Simulation summary

At the r²SCAN level, Ca2Hg (Pnma) shows a volume per atom of 31.2 Å³/atom.
At the HSE06 level, KNb3O6(TeO3)2 (Pbcm) shows a calculated Eg^dir of 3.95 eV, a calculated electronic band gap Eg with SOC included of 3.86 eV and a calculated direct gap Eg,dir with spin-orbit coupling included of 3.94 eV.
According to HSE06, C12H24HgI2O6 (C2/m) has a calculated Eg^dir of 4.23 eV, a calculated electronic band gap Eg with SOC included of 3.96 eV and a calculated direct gap Eg,dir with spin-orbit coupling included of 4.02 eV.
At the r2SCAN+rVV10 level, La6Ge2SbSe3 (C2/m) shows a calculated VBM–CBM gap of 0.00 eV.